Computed values

Calculations on breithauptite (nickel antimonide) (r2SCAN lattice parameters and atomic positions) with hybrid DFT (HSE06) yield an a-axis ρ₀λ figure of merit in the constant-mean-free-path approximation of 10.3 ×10⁻¹⁶ Ω m², a (ρ₀λ)_c, constant mean free path of 11.0 ×10⁻¹⁶ Ω m² and a resistivity-mean free path product ρλ in the constant-λ approximation (from the orientationally averaged conductivity) of 10.5 ×10⁻¹⁶ Ω m².
With hybrid DFT (HSE06), we obtain for As on N's site next to F on N's site in wurtzite GaN [P63mc] (in its lowest form at each charge) (remark: not checked against measurements) a lowest eigenvalue of the elastic dipole tensor in charge state 0 (positive for lattice expansion) of 17.2 eV, a middle principal value of the elastic dipole tensor P$_{ij}$ at q = 0 (positive = expands the crystal) of 30.6 eV and a P$_{1}$ in the 0 charge state (elastic dipole principal values ordered P$_{1}$ ≥ P$_{2}$ ≥ P$_{3}$, positive for dilatation of the crystal) of 36.3 eV.
Calculations on the aqueous cleavage of the Si-O bond of SiF-O at a corner of the cube Si8O12, whose other corners bear H (a cluster model of SiO2) by water (model with 3 extra explicit waters, reacting associatively in pure water) with LC-ωPBE-D3(BJ)/SMD//B3LYP-D4 (remark: this method missed its lab check; in ωB97M-V/SMD it lies below a neighboring minimum, so is no barrier from that side) yield a Gibbs energy ΔG of transition state 2 (transfer of hydrogen) relative to the infinitely separated reactants at 25 °C of 22.0 kJ mol⁻¹.
With rev-vdW-DF2, we obtain for the reaction NH3* + O* → NH2* + OH* on W(110) (remark: this method missed its lab check; a lower minimum lies just before the saddle) an E$_{a}$ relative to separately adsorbed reactants of 0.99 eV.
Calculations on interstitial Ir in α-quartz SiO2 [P3221] (net spin 0 μB at charge +3 and 1 μB at charge +2, in a metastable form at charge +2) with HISS (remark: a lower electronic state was found; an unsure charge correction; such barriers missed their lab check, and real ones can be far lower) yield a ΔE$_{b}$ for hole capture, q = +2 (classical, from potential energy curves along the configuration coordinate) of 0.12 eV and a Marcus-theory energy barrier to hole capture, initial charge +2 of 0.11 eV.
With PBEsol + transition-state theory with r2SCAN vibrations, we obtain for the Al monovacancy on the mixed Al–Cu termination of C2/m CuAl(100) (ideal bulk cut, most stable termination, unit cell with β = 125°) (remark: the same calculation in r2SCAN missed its lab check on pure metals' adatoms; its lowest form is Al vacancy plus Cu vacancy plus Cu adatom; this ideal face wouldn't be stable in equilibrium) a log10[D$_{d}$ (cm²/s)] across [0$\bar{1}$0] at T = 300 °C of -17.2, a log10 surface mass diffusivity δD [cm³/s], stoichiometric crystal, across [0$\bar{1}$0], 100 °C of -43.4, a log10 surface mass diffusivity δD [cm³/s], stoichiometric crystal, across [0$\bar{1}$0], 300 °C of -30.9 and a log10 surface mass diffusivity δD [cm³/s], stoichiometric crystal, across [0$\bar{1}$0], 400 °C of -27.4.
Calculations on the aqueous cleavage of the Ge-O bond of Ge(OH)3-OGe(OH)3 (a cluster model of GeO2) by HF2⁻ (3 further explicit waters, etchant at 1 mol/L, associative path) with LC-ωPBE-D3(BJ)/SMD//B3LYP-D4 (remark: this method missed its lab check) yield a relative free energy of the product complex (PC) at 25 °C, with the sum of the isolated reactants set to zero of 16.2 kJ mol⁻¹.
With r2SCAN+rVV10, we obtain for the F/O/Ru(0001) coadsorption system (7.9 F/nm² added to 1/4 ML of hcp-site O in a 2×2 pattern) (in-plane supercell area: 1.01 nm2) (remark: from a provisional projection) a mean F-Ru ICOHP for added F bonded to 1 Ru of -4.12 eV and an average covalent bond order ICOBI between F and Ru for newly added F bonded to 1 Ru of 0.47.
Calculations on the reaction 1/2 Cl2(g) → Cl(surface) on bare GaAs(110) following chlorine adsorption, 4.4 × 10¹⁴ cm⁻² Cl added (in-plane supercell area: 1.35 nm2) with HSE06//r2SCAN+rVV10 (remark: r2SCAN+rVV10 missed its lab check on metals; a rebuilt layer, which a real surface needn't reach) yield an integral reaction energy at this coverage, averaged from zero coverage of -1.70 eV and an average reaction energy from 3.0 per nm² to this coverage of -1.91 eV.
With dielectric-dependent range-separated hybrid r2SCAN, we obtain for a vacancy of S beside a vacancy of S across the layer in free-standing monolayer SnS (puckered) (remark: such values missed their lab check) a charge-state transition level (+1/0) referenced to the VBM of 1.24 eV, a charge-state transition level (+1/0) under the CBM of 1.84 eV, a CTL (+1/0) w.r.t. vacuum of -4.43 eV, a charge-state transition level (0/-1) referenced to the VBM of 1.93 eV, a charge-state transition level (0/-1) under the CBM of 1.16 eV and a CTL (0/-1) w.r.t. vacuum of -3.75 eV.
Calculations on the gas-phase dissociative electron attachment e⁻ + nBuSH → CH3CH2CH2CHSH + H⁻ (parent molecule: 1-butanethiol) with B2GP-PLYP-D3(BJ)//ωB97X-D3(BJ) (remark: not checked against measurements) yield a thermodynamic threshold energy at 0 K of 3.37 eV.
With DFT (r2SCAN), we obtain for C at the Σ11 (332)[1$\bar{1}$0] symmetric tilt grain boundary in fcc Cu (interstitial, 3.34 solute atoms/nm²) a shortest C–Cu interatomic distance of 2.07 angstrom, a minimum C-C distance of 2.53 angstrom, a q$_{Bader}$(C solute) of -0.91 e and a grain boundary expansion relative to the clean boundary, measured along the boundary normal of 0.05 angstrom.
With RPBE//r2SCAN+rVV10, we obtain for the reaction ZnEt2 → ZnEt* + Et* (dissociative adsorption) on (110)-oriented Mo surface carrying 50% of a monolayer of O in threefold hollows with 2×1 ordering (1.12 nm² simulation cell) (remark: r2SCAN+rVV10 missed its lab check on barriers) an activation energy from the adsorbed state of 0.03 eV, a saddle-point energy relative to the separated reactants of 0.50 eV, a reverse barrier of 0.74 eV and an E$_{a}$,overall (largest energy increase from any state to a later one) of 0.50 eV.
Calculations on a C atom (in C2H3O; bonded to 3 H and C) of reacted acetic acid (split into C2H3O (on Hf and O) and OH (on Hf)) on bare monoclinic HfO2(001) (coverage 0.95 per nm²) with PBEsol ΔSCF on r2SCAN+rVV10 geometries (remark: its lab check passed, but had no case like this; the surface is metastable, as it has a lower form; other products may be lower) yield a C 1s core-electron binding energy (CEBE) from the adsorbate-free substrate's vacuum level on a scale anchored to one measured line of 291.07 eV.
With PBEsol ΔSCF on r2SCAN+rVV10 geometries, we obtain for an F atom (bonded to Si of the surface) of reacted SiF4 (split into F3Si (on Si) and F (on Si)) on bare NiSi (010) substrate (Pnma axes, b < a, c) (surface coverage 0.89 nm⁻²) (remark: its lab check passed, but had no case like this; the thin slab distorts; the surface is metastable, as it has a lower form; other products may be lower) a F 1s BE (vs. E$_{F}$, one-point calibration to experiment) of 685.06 eV.
Calculations on a free-standing ZrO$_{2}$ slab (parent phase: non-polar orthorhombic Pbcn, orientation: (001), cation layers: 6) (1 adsorbed H$_{2}$O per face per 28 Å² surface unit cell, indices based on a 5.0 × 5.6 × 5.2 Å unit cell) with r2SCAN+rVV10 (remark: not checked against measurements; the Pbcn crystal isn't quite a minimum; it may have no barrier to the lower form; only metastable) yield an effective CN in cation plane 1, numbered from the surface inward and averaged over both faces of 5.6, an effective CN in cation plane 2, numbered from the surface inward and averaged over both faces of 6.05 and an effective CN in cation plane 3, numbered from the surface inward and averaged over both faces of 5.9.
Calculations on the dissociative attachment process e + IrO$_{2}$H → H⁻ + IrO$_{2}$ in the gas phase with PBE0-D3(BJ)//ωB97X-D3(BJ) (remark: not checked against measurements) yield a thermodynamic threshold energy at 0 K of 2.84 eV.
With optB88-vdW//r2SCAN+rVV10, we obtain for the reaction OH* + pyrrole → NC4H4* + H2O on OH-terminated amorphous Al$_{2}$O$_{3}$ (7.2 OH nm⁻²) (1.11 nm² periodic slab model) (remark: r2SCAN+rVV10 missed its lab check on barriers; one patch of a glass that a learned potential made; other bonds change too; the slab has a lower form) an E$_{TS}$ − E(separated reactants) of 0.07 eV.
With r2SCAN+rVV10, we obtain for wurtzite GaN alloyed with Be and Si at 25% and 25% of the cation sites, respectively (zero external stress, random alloy modelled by one Ga$_{24}$Be$_{12}$Si$_{12}$N$_{48}$ SQS) (remark: not checked against measurements) a longitudinal bulk acoustic wave velocity along the c axis, open circuit of 9.37 km s⁻¹.
Calculations on the Zr(OH)$_{3}$-NH$_{2}$ + H2O reaction (aq, Zr–N cleavage, cluster model of oxidized Zr nitride surface) (hydrolytic cleavage in neat water with 3 additional explicit waters) with ωB97M-V/SMD//B3LYP-D4 (remark: this method missed its lab check; the metal has fewer neighbors than in many solids, so may react far more easily than its film; the metal may hold too few waters; ωB97M-V's barriers on metals are below measured ones) yield a largest free energy barrier at 25 °C measured from the reactants or any preceding minimum of 46.9 kJ mol⁻¹ and a log10 k (Eyring, per bond, k in s⁻¹, 25 °C, pure water) of 4.6.
Calculations on the gas-phase dissociative ionization e⁻ + SnHI2 → SnI2 + H⁺ + 2 e⁻ with PBE0-D3(BJ)//ωB97X-D3(BJ) (remark: not checked against measurements) yield a thermodynamic threshold energy at 0 K of 14.83 eV.
With transition-state theory on HSE06-D3(BJ)//r2SCAN+rVV10, we obtain for MoO2Cl2 adsorbed on a full inhibitor layer of butylphosphonic acid (bound by BuPO3H2 + OH* → PC4H10O3* + H2O; 4.7 per nm²), less one molecule per cell, on OH-terminated amorphous Ta$_{2}$O$_{5}$ (4.7 OH nm⁻²) (lateral cell area 1.27 nm², under 10 Pa of gas) (remark: not checked against measurements; one patch of a glass that a learned potential made; the reference layer relaxed to a lower form; the slab has a lower form; with estimated vibrations) a log10(θ) at adsorption-desorption equilibrium for the intact molecule, 400 °C, reactions ignored of -4.1.
Calculations on gaseous Ta(NEt)H3 (name: (ethylimido)trihydridotantalum) with ωB97X-D3(BJ) yield a tantalum–nitrogen distance of 1.737 angstrom, a r(Ta-H) (center to ligand) of 1.794 angstrom, a H–Ta–H angle of 115 degrees and a θ_H-Ta-N of 103 degrees.
Calculations on a (001) slab in vacuum with 4 cation layers cleaved from bulk α-PbO$_{2}$-type TiO$_{2}$ (space group Pbcn) (4.5 x 5.5 x 4.9 Å reference cell for hkl, uncovered surfaces) with HSE06 on r2SCAN+rVV10 geometries (remark: not checked against measurements) yield a surface energy per unit area (mean of both faces) of 1.13 J/m² and an absolute electrostatic potential energy difference between the vacuum regions on either side of the slab of 0.00 eV.